Calculated properties

At the WC level, orthorhombic LiVF4 in Cmmm shows a net moment of 0.3 μB per atom.

At the r2SCAN+rVV10 level, Sb substituting for Cr in L12 CrPt3 in Pm-3m (1 in 8) (remark: doubtful) shows a net spin moment of the cell of 22.26 μB.

At the PET-OMat-S (machine-learned potential) level, Fe on the Cu site in L12-ordered Au3Cu (substitution level 1/8) shows a substitution energy of 0.7 eV.

According to LDA, trigonal HfZrMoS6 in P312 (remark: doubtful: it includes the strain energy of another functional's geometry) has an energy of mixing from HfZr2S6 and HfMo2S6 in the P-31m structure of 55.99 meV/atom.

At the r2SCAN+D3(BJ) level, Ga on the Ge site in FeB-type zirconium monogermanide (substitution level 1/16) (remark: doubtful: it includes the strain energy of another functional's geometry) shows a substitution energy of 0.1 eV.

At the PBEsol level, a neutral O vacancy (site 1 of 4) in TiRu3O8 in P2/m (48-atom cell) shows a density of states within about 0.4 eV of the Fermi level of 0.639 states/eV per atom.

According to AM05, Ag substituting for Mg in MgCu2 in P63/mmc (1 in 12) has a density of states within about 0.4 eV of the Fermi level of 0.366 states/eV per atom.

According to EAM (force field), the (001) surface of Fe4PdNi7 in P-1 (18.4 Å film) has a surface energy of 1.5 J/m².

At the r2SCAN+SOC level, hexagonal TaNbCAs in P6_3mc shows a density of states within about 0.4 eV of the Fermi level of 0.321 states/eV per atom.

According to PBEsol, rhombohedral Ba4N2HBr in R-3m has an elastic constant C13 of 24.06 GPa, an elastic constant C33 of 65.36 GPa, an elastic constant C44 of 20.65 GPa, a Poisson's ratio (Hill average) of 0.285, a longitudinal speed of sound in a polycrystal of 3.497 km/s and a transverse speed of sound in a polycrystal of 1.917 km/s.

At the r2SCAN level, Hf8Ti4OsRu3 in I4/mmm shows a density of 11.98 g/cm³, a mean distance to the nearest neighbour of 2.834 Å, a lattice constant a of 6.433 Å, a lattice constant c of 14.15 Å, a mean distance from Ru to its 8 nearest neighbours of 2.787 Å and a mean distance from Os to its 8 nearest neighbours of 2.789 Å.

At the TASK level, the (010) face of monoclinic BaWN3 in C2/m (film thickness 3.9 Å) shows an electron affinity of 0.9 eV.

According to HSE06+D3(BJ), Br on the Se site in orthorhombic TaW3S6Se2 in Pmm2 (substitution level 1/4) has a density of states within about 0.4 eV of the Fermi level of 0.116 states/eV per atom.

According to r2SCAN, rhombohedral AuCuSn2 in R-3 has a volume of 21 Å³ per atom.

According to PBEsol, S on the O site (site 2 of 3) in trigonal Ag6Mo2O7F3Cl in P3m1 (substitution level 1/14) has a substitution energy of 1.6 eV.

According to PBEsol, the (100) face of tetragonal SrFeB in P4/nmm (film thickness 5.5 Å) has a net moment of 0.2 μB per atom.